Computed values

We ran PBEsol on r²SCAN geometries on vacancy-mediated silver diffusion in WC (tungsten carbide) in P-6m2 (substituting for C, as a complex with a vacant C site) (remark: not checked against measurements; the host rearranges differently round the pair and the lone vacancy) and found that its binding energy of the solute–vacancy pair (positive values mean binding) is 0.71 eV.
We ran PBEsol on CaZrO₃ in its perovskite form (film with +2% biaxial strain in the (111) plane, P21/c symmetry, pseudocubic frame with a ≤ b ≤ c, single-domain state at constant strain and 0 K) (remark: not checked against measurements) and found that its out-of-plane ε_r between E = −1 and +1 MV/cm is 47.0, its through-thickness polarization induced by a 1 MV/cm field is 4.07 μC cm⁻² and its energy-storage density W at 1 MV/cm normal to the film is 2.01 J/cm³.
When an O atom (bonded to 1 In, 1 Ga and 1 Zn; 3.97 Å from the defect) at an O vacancy (charge +2; the missing O was bonded to 1 In, 1 Ga and 1 Zn; nearest metals Zn at 1.7 Å, In at 2.1 Å, Ga at 2.9 Å, Zn at 3.2 Å and Zn at 3.5 Å) in melt-quenched amorphous InGaZnO₄ (quench rate 270 K/ps) is calculated with r²SCAN (remark: such values missed their lab check; a learned potential made the glass; includes a lasting rearrangement of the glass), the C_Q (e²qQ/h) of ¹⁷O is 5.14 MHz and the EFG tensor asymmetry is 0.58.
When the reaction 1/2 TiSi2(s) + SiH2I2(g) → 2 Si(s) + 1/2 TiI4(g) + H2(g) is calculated with r²SCAN+rVV10//rev-vdW-DF2 (remark: this method missed its lab check, putting depositions too far uphill), the electronic energy of reaction is -0.32 eV, the thermodynamic driving force as ΔG of reaction at 200 °C, each gas at 1 bar is -0.51 eV, the thermodynamic driving force as ΔG of reaction at 300 °C, each gas at 1 bar is -0.55 eV and the thermodynamic driving force as ΔG of reaction at 400 °C, each gas at 1 bar is -0.59 eV.